DFT (LDA) predicts that TiBiS2 (P-6m2) (remark: without LO-TO splitting) has an ω_max(Γ) of 425 cm^-1.